Simulation summary

* Sc5FeZn4 [P4/mmm], (110) surface, 4.6 Å film: DFT (PBEsol) mean distance to the nearest neighbour 2.624 Å, distance between the film's outermost nuclei 3.039 Å, shortest distance between two atoms 2.259 Å